First-principles data

monoclinic Mg2AgInS4(010) surface in Cm, 10.1 Å thick layer by AM05 (remark: doubtful: it includes the strain energy of another functional's geometry) => E_surf 0.45 J/m2
tetragonal Ru4RhAl5(110) surface in P4/m, 9.4 Å thick layer by r²SCAN+SOC (remark: doubtful: it includes the strain energy of another functional's geometry) => E_surf 2.82 J/m2
tetragonal Ni3Ge(100) surface in I4/mmm, 9.0 Å thick layer by r2SCAN meta-GGA => E_surf 2.03 J/m2
trigonal InAl3As2Sb2(11-20) surface in P3m1, 8.5 Å thick layer by MS-B86bl (remark: doubtful: it includes the strain energy of another functional's geometry) => E_surf 0.37 J/m2
tetragonal YFe4As2(100) surface in P4_2/mnm, 3.6 Å thick layer by HISS (remark: doubtful: it includes the strain energy of another functional's geometry) => E_surf 1.31 J/m2
rhombohedral Ag4In(10-11) surface in R-3m, 10.3 Å thick layer by DFT-LDA (remark: doubtful: it includes the strain energy of another functional's geometry) => E_surf 0.84 J/m2
monoclinic ordered LiBr0.5I0.5(010) surface in Cm, 10.8 Å thick layer by r²SCAN+D3(BJ)-ATM (remark: doubtful: it includes the strain energy of another functional's geometry) => E_surf 0.24 J/m2
monoclinic PdNiSn(100) surface in P2_1/m, 7.7 Å thick layer by PET-OMat-S (machine-learned potential) => E_surf 1.19 J/m2
monoclinic Rb2TeO2F4(110) surface in C2/m, 5.2 Å thick layer by r2SCAN meta-GGA => E_surf 0.22 J/m2
cubic Ti3Ir(110) surface in Fm-3m, 4.4 Å thick layer by PET-OMAD-S (machine-learned potential) => E_surf 1.96 J/m2
triclinic Ag13In2(110) surface in P-1, 7.8 Å thick layer by DFT (PBEsol) => E_surf 1.14 J/m2
trigonal CaRu2O6(11-20) surface in P-31m, 10.4 Å thick layer by r²SCAN+D3(BJ) => E_surf 1.05 J/m2
tetragonal Rb2NaMnF6(100) surface in I4/mmm, 8.8 Å thick layer by HSE06 hybrid DFT => E_surf 0.38 J/m2
monoclinic V2IrTe6(010) surface in C2/m, 4.0 Å thick layer by MACE-MPA-0 (machine-learned potential) => E_surf 0.39 J/m2
triclinic potassium tribromide(001) surface in P-1, 7.0 Å thick layer by DFT (PBEsol) => E_surf 0.09 J/m2
tetragonal PbTe3(100) surface in P4/nmm, 13.4 Å thick layer by HSE06 hybrid DFT (remark: doubtful: it includes the strain energy of another functional's geometry) => E_surf 0.03 J/m2
monoclinic Sc4NS(010) surface in C2/m, 5.0 Å thick layer by BEEF-vdW (remark: doubtful: it includes the strain energy of another functional's geometry) => E_surf 1.46 J/m2
tetragonal CsLiCdTe2(100) surface in I-4m2, 6.9 Å thick layer by DFT (PBEsol) => E_surf 0.43 J/m2
tetragonal LaRhPdSbAs(100) surface in P4/nmm, 17.9 Å thick layer by r²SCAN+SOC (remark: doubtful: it includes the strain energy of another functional's geometry) => E_surf 1.07 J/m2
tetragonal Au6AgIn2(100) surface in P4_2/mnm, 4.4 Å thick layer by r2SCAN meta-GGA => E_surf 0.90 J/m2
Cd4SnS5 in I4/mmm, (001) surface, 13.6 Å film by MACE-MPA-0 (machine-learned potential) => E_surf 0.26 J/m2
monoclinic SrV3O8(110) surface in C2/m, 14.0 Å thick layer by DFT-LDA (remark: doubtful: it includes the strain energy of another functional's geometry) => E_surf 1.23 J/m2
trigonal ordered Mg0.5Zn0.5S(11-20) surface in P3m1, 3.9 Å thick layer by DFT (PBEsol) => E_surf 0.46 J/m2
La2Pd2Ge in P4/mbm, (100) surface, 11.3 Å film by MACE-MPA-0 (machine-learned potential) => E_surf 0.85 J/m2
tetragonal RbIF(001) surface in I4/mmm, 10.3 Å thick layer by r2SCAN meta-GGA => E_surf 1.04 J/m2
monoclinic Ba3In2As4(110) surface in C2/m, 12.5 Å thick layer by HSE06 hybrid DFT => E_surf 0.43 J/m2
SrRu2Ge2 in I4/mmm, (101) surface, 11.9 Å film by MACE-MPA-0 (machine-learned potential) => E_surf 1.36 J/m2
tetragonal Rb3NiO2(100) surface in P4_2/mnm, 6.2 Å thick layer by DFT (PBEsol) => E_surf 0.40 J/m2
tetragonal FePt5(101) surface in P4/mmm, 8.0 Å thick layer by DFT (PBEsol) => E_surf 2.20 J/m2
monoclinic PtSbAs(100) surface in P2_1/c, 12.5 Å thick layer by DFT (PBEsol) => E_surf 0.92 J/m2
tetragonal TiPd2(001) surface in I4/mmm, 4.3 Å thick layer by r2SCAN meta-GGA => E_surf 1.84 J/m2
hexagonal MgCu6Zn6(10-11) surface in P6/mmm, 7.6 Å thick layer by PET-MAD-S 1.6 (machine-learned potential) => E_surf 1.41 J/m2